First-principles data

With r²SCAN+rVV10, we obtain for C$_{16}$H$_{12}$CoN$_6$S$_2$ (110) (C2/c) (S-terminated, with H and CH$_2$ beneath) a moment within spheres of topmost atoms (Co) of 2.50 μB.
Calculations on lutetium nickelate perovskite (010) (P2$_1$/c) (terminated by 2 O, with Lu beneath) with DFT-r2SCAN yield a moment within spheres of topmost atoms (Ni) of 0.86 μB.